Calculated properties

formula & symmetry & case & functional & remark & result \\
\hline
Sc$_3$ZnO (scandium zinc oxide) & No. 221 & - & PBEsol & - & total magnetic moment per atom 0.0 Bohr magnetons per atom \\
Tl$_3$Au$_5$S$_4$ (thallium gold sulfide) & No. 166 & (10-11) surface plane & r2SCAN & may be polar & γ$_{surf}$ 0.3 J/m^2 \\
NaSr$_6$In$_2$O$_6$ (sodium strontium indium oxide) & No. 139 & - & a learned potential, harmonic, on a structure that the potential relaxed and DFT didn't & - & lowest Γ-point optical phonon frequency from a machine-learned potential (negative if imaginary) 40 1/cm; ML-potential frequency of the top Gamma-point phonon excluding the LO shift 455 1/cm; lowest vibrational wavenumber among modes that double the unit cell (machine-learned force field, negative when imaginary) -30 1/cm; largest imaginary phonon frequency from a machine-learning potential (given as negative, 0 if none) -30 1/cm; highest phonon wavenumber calculated with a machine-learning force field 459 1/cm \\
TaWC (tantalum tungsten carbide) & No. 156 & - & r2SCAN & - & total magnetic moment per atom 0.0 Bohr magnetons per atom \\
Cd$_2$TiSnO$_6$ (cadmium titanium tin oxide) & No. 14 & (1 1 2) surface plane & r2SCAN & - & valence band maximum below the vacuum level 6.7 eV \\
Zn$_{10}$Ni$_3$O$_{16}$ (zinc nickel oxide) & No. 12 & - & r2SCAN & - & density 6.17 g/cm3; energy above the convex hull of competing phases 65 meV per atom; atomization energy per atom 3.91 eV atom⁻¹ \\
stannite CuZn$_2$GaSe$_4$ & No. 121 & - & r2SCAN & - & compression modulus 67 GPa \\
MnTa$_2$O$_6$ (manganese tantalum oxide) & No. 136 & - & r2SCAN+U & - & enthalpy of formation -3.0 eV atom⁻¹ \\
LiCuMn7Te12 & P-3m1 & - & r2SCAN & - & G 14 GPa; elastic modulus (E) 37 GPa \\
ZnBeIn$_4$S$_8$ (zinc beryllium indium sulfide) & No. 216 & - & MPB, on r2SCAN with the gap of HSE06 & - & shortest wavelength with anomalous dispersion in a waveguide 673 nm \\
CuBe$_2$AlTe$_4$ (copper beryllium aluminum telluride) & No. 82 & - & r2SCAN & - & total magnetic moment per atom 0.0 Bohr magnetons per atom \\
Al$_2$CTe & No. 122 & temperature: 300 & r2SCAN & - & maximum directional lattice thermal conductivity at 300 K from the Boltzmann transport equation with r2SCAN 22.69 W m⁻¹ K⁻¹; isotopically pure average lattice thermal conductivity at 300 K (r2SCAN, BTE) 21.86 W m⁻¹ K⁻¹; four-phonon (4ph) share of scattering among the phonons responsible for heat transport at 300 K from the Peierls–Boltzmann equation in r2SCAN 3.3 %; Λ$_{50}$ at 300 K (phonon BTE, r2SCAN) 188.0 nm; aa component of the lattice thermal conductivity tensor at 300 K (BTE with r2SCAN force constants) 19.52 W m⁻¹ K⁻¹; κ$_L$ along b at 300 K (r2SCAN, phonon BTE) 19.52 W m⁻¹ K⁻¹ \\